DFT results

We ran GGA-PBEsol on La2MnRh3Sb4 in P-4m2, #115 and found that its average DOS within approximately ±0.4 eV of the Fermi level is 0.578 states/eV per atom, its near-EF spin polarization is -4.01 % and its max. atomic spin moment ms is 3.419 μ_B.